At the PBEsol level, cubic ZnRuNa2C6N6 (space group Fm-3m) (remark: without LO-TO splitting) shows a top optical phonon of 2199 cm-1.

At the r²SCAN level, tetragonal ordered Mg0.5Zn0.5GeAs2 (space group I-4) (remark: without LO-TO splitting) shows a top optical phonon of 311 cm-1.

At the rVV10 level, SbSBr (space group C2/m) (at 4 GPa) (remark: without LO-TO splitting) shows a top optical phonon of 305 cm-1.

At the PET-OMat-S (machine-learned potential) level, tetragonal Mo2WTa2 (space group I4mm) (remark: without LO-TO splitting) shows a top optical phonon of 242 cm-1.